Crystal  Symmetry  System  Functional  Remark  Formation enthalpy [eV]
NbCu2  P63/mmc  neutral copper antisite on the niobium site (CuNb), 36-atom cell, Cu-rich  OFR2  doubtful: it includes the strain energy of another functional's geometry  0.35
Ba4BiTeO  P21/m  neutral bismuth-site vacancy (VBi), 28-atom cell, from the pure elements  HSE  doubtful: it includes the strain energy of another functional's geometry  3.72
LaY2In6  P6/mmm  neutral Y interstitial, 27-atom cell, from the pure elements  HSE  doubtful: it includes the strain energy of another functional's geometry  2.89
YMn2Al5  I4/mmm  neutral manganese-site vacancy (VMn), 32-atom cell, from the pure elements  HSE  doubtful: it includes the strain energy of another functional's geometry  1.12